LAK on r²SCAN geometries run on amorphous InGaZnO4 quenched at 3 K/ps, Ga atom (bonded to 4 O; 3.95 Å from the defect) at an O vacancy holding one H (charge -1; as H on metal; the missing O was bonded to 2 Ga and 1 Zn; nearest metals Zn at 1.4 Å, Ga at 1.4 Å, Ga at 2.0 Å, Zn at 3.4 Å and Zn at 3.7 Å) (remark: such values missed their lab check; a learned potential made the glass; it may ionize in a larger cell; metals trap two of the electrons, and in HSE06 such forms are almost never as stable as charge +1) finished: NQCC C_Q for Ga-71 = -8.9 MHz
harmonic transition-state theory on r²SCAN+rVV10//rev-vdW-DF2 run on reaction N2H4* → 2 NH2* on Ru(0001) precovered with 1.3 (EtCp) per nm², simulation cell of 1.59 nm² in the surface plane (remark: the same calculation in rev-vdW-DF2 missed its lab check on clean surfaces' barriers) finished: log10 of the forward rate constant in s⁻¹ at 200 °C = 9.4, log10 of the forward rate constant in s⁻¹ at 300 °C = 10.1, log10 of the forward rate constant in s⁻¹ at 400 °C = 10.6, log10 of the reverse rate coefficient in s⁻¹ per surface site at 300 °C, for unit coverages of the reacting species = -5.6
transition-state theory on r²SCAN+rVV10 run on adsorbate-free Si(001)-(2×1), reaction GeH4(g) → GeH3* + H* (dissociative adsorption) at neighbouring atoms of two dimers in one row (bare Si and bare Si), 2.36 nm² slab cell (remark: this method missed its lab check on barriers) finished: common logarithm of the rate constant in s⁻¹ for the adsorbed reactant to cross the barrier at 800 °C = 11.1, common logarithm of the rate constant in s⁻¹ for the adsorbed reactant to cross the barrier at 1000 °C = 11.3
PBE0-D3(BJ)//ωB97X-D3(BJ) run on vapor-phase Pd(PF3)2 splitting into neutral Pd(PF3) and PF3 fragments (remark: not checked against measurements) finished: BDE at 0 K = 1.33 eV
transition-state theory on ωB97M-V//r²SCAN+rVV10 run on β-Si3N4(0001) terminated with 6.0 NH2 and 6.0 NH groups per nm², reaction N-H* + SiH2(NEt2)2 → N-SiH2(NEt2)* + HNEt2 (first ligand exchange), 1.50 nm² slab cell (remark: r2SCAN+rVV10 missed its lab check on barriers) finished: common logarithm of the rate constant in s⁻¹ for the adsorbed reactant to cross the barrier at 100 °C = -5.5, common logarithm of the rate constant in s⁻¹ for the adsorbed reactant to cross the barrier at 200 °C = -1.8, common logarithm of the rate constant in s⁻¹ for the adsorbed reactant to cross the barrier at 300 °C = 0.5, common logarithm of the rate constant in s⁻¹ for the adsorbed reactant to cross the barrier at 400 °C = 2.2
r²SCAN+rVV10 run on amorphous Al2O3 with 7.2 OH per nm², reaction [C6H6N]* + MoO2Cl2 → Cl* + [C6H6N]MoO2Cl at a full inhibitor layer of aniline (bound by aniline + OH* → C6H6N* + H2O; 4.5 per nm²), 1.11 nm² cell (remark: not checked against measurements; one patch of a glass that a learned potential made; the slab has a lower form) finished: reaction energy including product desorption, relative to the separated reactants = 0.13 eV
r²SCAN with a full core hole run on a-InGaZnO (In:Ga:Zn = 5:1:6), O atom (neighbours Zn at 1.91 Å (which has 4 O), Zn at 1.91 Å (4 O), In at 2.04 Å (5 O)), undefected host, quenched structure no. 3, broadening width 1 eV, energies corrected to reproduce the experimental peak in ZnO (remark: not checked against measurements; a learned potential made the glass) finished: O K-edge σ_abs at peak 1 of 2 = 1.04 Mb, peak absorption cross section at the oxygen K edge (2nd peak out of 2) = 0.45 Mb
harmonic transition-state theory on rev-vdW-DF2 run on the reaction IrCl3* + BH2* → IrCl2* + BH2Cl* on Ir(111) (remark: this method missed its lab check on barriers; a bond is so stretched that an adsorbate may be little more than its pieces; only an estimate, as no saddle converged; further bonds break past the saddle) finished: log10 of the reverse rate coefficient in s⁻¹ per surface site at 300 °C, for unit coverages of the reacting species = 6.8
B3LYP-D4/C-PCM run on Si-N bond-breaking reaction in wet etching of silicon nitride by aqueous HF plus H3O⁺ (cluster model Si(NH2)3-NHSi(NH2)3), extra explicit H2O: 3, etchant: 1 mol/L, preassociated, mechanism: associative (remark: this method missed its lab check; probably overstates the barrier, as another protonated group would leave first; ωB97M-V's Si-N barriers are far below those from measured etch rates) finished: rise in G at 25 °C evaluated between the same two points as the ωB97M-V barrier = 51.6 kJ mol⁻¹
DFT (LDA) run on Ruddlesden-Popper Sr3Hf2O7, (001) film at 0% biaxial strain, space group Cmc21, the ideal Ruddlesden-Popper cell's axes a ≤ b (remark: not checked against measurements) finished: unit-cell edge length a = 4.045 Å, unit-cell dimension b = 4.045 Å, unit cell parameter c = 20.567 Å, volume per f.u. = 168.23 Å^3, average bond angle at anions shared by neighboring octahedra = 157.3 degrees
r²SCAN + Boltzmann transport with a constant mean free path run on Rb2Hg7 (P-3m1), r2SCAN structure (remark: this method missed its lab check; the bands' parts of the mean Hall coefficient nearly cancel, so unequal scattering could change even its sign) finished: apparent charge-carrier density from the modulus of the mean Hall constant at 295 K = 2.87 ×10²² cm⁻³, μ_H/λ at 295 K (mean free path λ in nm) = 0.764 cm²/(V s)
LAK on r²SCAN geometries run on amorphous In-Ga-Zn oxide (In:Ga:Zn = 2:1:1), O atom (neighbours Zn at 2.07 Å (which has 4 O), In at 2.10 Å (5 O), In at 2.11 Å (5 O), In at 2.40 Å (6 O); 3.09 Å from the defect) at an O vacancy (charge +1; the missing O was bonded to 3 In and 1 Zn; nearest metals In at 2.1 Å, Zn at 2.2 Å, In at 2.2 Å, In at 2.6 Å and Ga at 3.3 Å) (remark: not checked against measurements; a learned potential made the glass; it may ionize in a larger cell; this form is never the stable one in HSE06) finished: ¹⁷O a_iso = -56.8 MHz, ¹⁷O hyperfine coupling A_xx (smallest-magnitude principal value) = -49.1 MHz, intermediate-magnitude principal value of the ¹⁷O hyperfine tensor = -49.3 MHz, largest-magnitude principal value of the ¹⁷O hyperfine tensor = -72.1 MHz
rev-vdW-DF2 run on NiSi2 (Fm-3m, #225), (110) facet (remark: not checked against measurements; in this method the crystal is unstable against its neighbouring phases) finished: surface formation energy = 1.28 J m⁻²
DD-PBE0 on HSE06 geometries run on 4H-SiC (P63mc, #186), nitrogen–hydrogen defect pair (N_{i}–H_{i}), 4H polytype, charge +1, spin 1/2, about Cs symmetry, nucleus: Si with 4 C at 1.84 to 1.88 Å, 2.65 Å from the atom with the most spin, mean of 2 alike (remark: the isotropic part lacks core polarization) finished: Fermi-contact hyperfine coupling a for silicon-29 = -42.0 MHz, ²⁹Si anisotropic HFCC A_aniso (A∥ = A_iso + 2A_aniso) = -12.7 MHz
vdW-DF2 run on SiH3(NiPr2) adsorption complex on clean Ta(110), coverage 0.81 per nm², reacted: split into SiC6H14N (on Ta) and 3 × H (on Ta), 3 Si-H bonds opened (remark: the same calculation in r2SCAN+rVV10 missed its lab check; other products may be lower) finished: energy of reactive adsorption from the gas phase, negative for exothermic adsorption = -3.64 eV
scalar-relativistic ωB97M-V run on neutral S atom interacting with a second neutral S atom in vacuum, lowest-energy state found, with respect to the isolated atoms (remark: not checked against measurements) finished: pair interaction energy at an interatomic distance of 0.45 Å = 872.8 eV, pair interaction energy at an interatomic distance of 0.5 Å = 646.7 eV, pair interaction energy at an interatomic distance of 0.6 Å = 380.8 eV, pair interaction energy at an interatomic distance of 0.7 Å = 242.0 eV, pair interaction energy at an interatomic distance of 0.8 Å = 162.0 eV, pair interaction energy at an interatomic distance of 0.9 Å = 108.2 eV